DFT results

Sn<sub>3</sub>AuCa<sub>3</sub>Ge<sub>2</sub> (P-62m, No. 189) by rev-vdW-DF2 → density of states within about 0.2 eV of the Fermi level 0.404 states/eV per atom
Sn<sub>2</sub>Zn<sub>2</sub>Sr (P2<sub>1</sub>/m, No. 11), (0 1 0) face, t<sub>film</sub> = 4.5 Å by r²SCAN (remark: doubtful) → density of states within about 0.2 eV of the Fermi level 0.210 states/eV per atom
Ag<sub>2</sub>AuMg<sub>3</sub> (P4/mmm, No. 123) by r²SCAN → density of states within about 0.2 eV of the Fermi level 0.279 states/eV per atom
MnW<sub>3</sub>V<sub>4</sub> (P4/mmm, No. 123), (1 1 0) face, t<sub>film</sub> = 10.6 Å by SCAN+rVV10 → density of states within about 0.2 eV of the Fermi level 0.803 states/eV per atom
Si<sub>4</sub>C<sub>3</sub>Ge (Pmn2<sub>1</sub>, No. 31), (0 1 0) face, t<sub>film</sub> = 11.5 Å by GGA-PBEsol → density of states within about 0.2 eV of the Fermi level 0.246 states/eV per atom
PtSc<sub>6</sub>Te<sub>2</sub> (P-62m, No. 189) by DFT-LDA → density of states within about 0.2 eV of the Fermi level 1.285 states/eV per atom
Mo<sub>3</sub>W<sub>2</sub>Nb<sub>2</sub> (C2/m, No. 12) by OFR2 → density of states within about 0.2 eV of the Fermi level 0.495 states/eV per atom
Al<sub>2</sub>CuAg<sub>2</sub> (R3m, No. 160) by r2SCAN+rVV10 → density of states within about 0.2 eV of the Fermi level 0.222 states/eV per atom
Mg4In5Ga (P-1) by DFT-LDA → density of states within about 0.2 eV of the Fermi level 0.372 states/eV per atom
AlWO<sub>4</sub> (Cmmm, No. 65), (1 0 0) face, t<sub>film</sub> = 6.3 Å by r²SCAN → density of states within about 0.2 eV of the Fermi level 0.133 states/eV per atom
Zr<sub>3</sub>C<sub>2</sub>N, (10-10)-cut slab, parent-cubic {211} orientation, thickness of about 8 Å, with replacement of the outermost carbon by boron by GGA-PBEsol → density of states within about 0.2 eV of the Fermi level 0.546 states/eV per atom
Ta3WMo (C2/m), (001) surface, 11.1 Å film by BEEF-vdW → density of states within about 0.2 eV of the Fermi level 0.896 states/eV per atom